Compound & Functional & Result \\
\hline
cubic KCl(100)/cubic BaZrO3(110), lattice match 2 & r²SCAN+rVV10 with HSE06 band edges & VBO (KCl relative to BaZrO3) -1.03 eV; CBO (KCl relative to BaZrO3) 0.886 eV \\
Fm-3m MgO(100) on Pnma GeSe(100) & r²SCAN+rVV10 with HSE06 band edges & VBO (MgO relative to GeSe) -1.65 eV; CBO (MgO relative to GeSe) 3.71 eV \\
tetragonal ZnGeAs2(101)/orthorhombic SrBi2Ta2O9(110), lattice match 3 & r²SCAN+rVV10 with HSE06 band edges & VBO (ZnGeAs2 relative to SrBi2Ta2O9) 3.28 eV; CBO (ZnGeAs2 relative to SrBi2Ta2O9) 0.565 eV \\
cubic InP(110)/anti-bixbyite Mg3P2(110) & r²SCAN+rVV10 with HSE06 band edges & VBO (InP relative to Mg3P2) 0.546 eV; CBO (InP relative to Mg3P2) -0.303 eV \\
rhombohedral Sr3P2O8(01-12)/cubic GaSb(110) & r²SCAN+rVV10 with HSE06 band edges & VBO (Sr3P2O8 relative to GaSb) -3.37 eV; CBO (Sr3P2O8 relative to GaSb) 3.55 eV \\
P63mc CdS(10-10) on P-421m BaTe3(100) & r²SCAN+rVV10 with HSE06 band edges & VBO (CdS relative to BaTe3) -0.804 eV; CBO (CdS relative to BaTe3) 0.00441 eV \\
tetragonal Ba2ZrO4(001)/cubic InAs(110), lattice match 3 & r²SCAN+rVV10 with HSE06 band edges & VBO (Ba2ZrO4 relative to InAs) -1.13 eV; CBO (Ba2ZrO4 relative to InAs) 3.19 eV \\
Fm-3m NaCl(100) on I-42d CuGaS2(110), fit 2 & r²SCAN+rVV10 with HSE06 band edges & VBO (NaCl relative to CuGaS2) -2.90 eV; CBO (NaCl relative to CuGaS2) 1.60 eV \\
P31c Si3N4(10-10) on Pa-3 SrN2O6(110) & r²SCAN+rVV10 with HSE06 band edges & VBO (Si3N4 relative to SrN2O6) 2.55 eV; CBO (Si3N4 relative to SrN2O6) 2.92 eV \\
Fm-3m BaO(100) on P42/ncm AuBr(001) & r²SCAN+rVV10 with HSE06 band edges & VBO (BaO relative to AuBr) 1.12 eV; CBO (BaO relative to AuBr) 1.84 eV \\
monoclinic LaNbO4(22-1)/rhombohedral InSe(0001) & r²SCAN+rVV10 with HSE06 band edges & VBO (LaNbO4 relative to InSe) -2.16 eV; CBO (LaNbO4 relative to InSe) 1.98 eV \\
rhombohedral NaLuS2(10-14)/cubic NaCl(100) & r²SCAN+rVV10 with HSE06 band edges & VBO (NaLuS2 relative to NaCl) 2.71 eV; CBO (NaLuS2 relative to NaCl) -0.729 eV \\
cubic LaN(100)/hexagonal WS2(0001) & r²SCAN+rVV10 with HSE06 band edges & VBO (LaN relative to WS2) 0.667 eV; CBO (LaN relative to WS2) -0.195 eV \\
cubic C(110)/cubic Sc4C3(110) & r²SCAN+rVV10 with HSE06 band edges & VBO (C relative to Sc4C3) -1.46 eV; CBO (C relative to Sc4C3) 2.87 eV \\
I41/a CaWO4(101) on Pnma BaCO3(001), fit 2 & r²SCAN+rVV10 with HSE06 band edges & VBO (CaWO4 relative to BaCO3) -0.182 eV; CBO (CaWO4 relative to BaCO3) -0.866 eV \\
P4/nmm BaHBr(001) on Pmn21 Te2SO7(110), fit 3 & r²SCAN+rVV10 with HSE06 band edges & VBO (BaHBr relative to Te2SO7) 2.17 eV; CBO (BaHBr relative to Te2SO7) 1.43 eV \\